Simulation summary

With r2SCAN+rVV10//rev-vdW-DF2, we obtain for Cl adatom on Ru(0001) (remark: the same calculation in rev-vdW-DF2 missed its lab check on binding energies) a harmonic Gibbs free energy of adsorption at 10 Pa and 200 °C of -3.18 eV, a harmonic Gibbs free energy of adsorption at 10 Pa and 300 °C of -2.97 eV and a harmonic Gibbs free energy of adsorption at 10 Pa and 400 °C of -2.76 eV.
With scalar-relativistic r2SCAN, we obtain for the Pt + Bi system (two neutral atoms in free space) (for the lowest-energy unrestricted determinant found) a Nα − Nβ at R = 0.45 Å of 1, a Nα − Nβ at R = 0.5 Å of 1, a Nα − Nβ at R = 0.6 Å of 3, a Nα − Nβ at R = 0.7 Å of 1, a Nα − Nβ at R = 0.8 Å of 1 and a Nα − Nβ at R = 0.9 Å of 1.
Calculations on a free-standing (001) film of 6 cation layers cut from tetragonal (P42/nmc) HfO2 (indexed on a 3.6 × 3.6 × 5.2 Å cell, bare) with one-shot HSE06 on r2SCAN+rVV10 orbitals and geometries (remark: this method missed its lab check; the k-mesh can miss a band edge) yield an ionization energy from the bulk VBM averaged over both surfaces of 9.02 eV.
Calculations on Hf0.5Zr0.5O2 (Pca2₁) doped with Ge at 6.25% of the cation sublattice ((111) thin film, in-plane biaxial strain 0%, one Hf15Zr15Ge2O64 quasirandom supercell, homogeneous ferroelectric switching with the path passing through the tetragonal polymorph) with DFT-LDA (remark: the same calculation in r2SCAN+rVV10 missed its lab check; real films switch at far lower fields) yield an Ec,int from the path's maximum slope, forward direction of 9.3 MV/cm and a homogeneous-switching coercive field from the path's steepest slope, backward of 9.2 MV/cm.